Calculations on LuTi7Co8 in #227 (far pair) with DFT-r2SCAN yield a closest separation of the Lu atom pair of 5.241 angstrom.